Calculated properties

crystal  space group  system  method  index of refraction at λ = 589 nm (HSE06)  birefringence Δn (λ = 589 nm, HSE06 bands)
Rh(NO3)3  R-3c  wavelength: 589  HSE06  1.72  0.252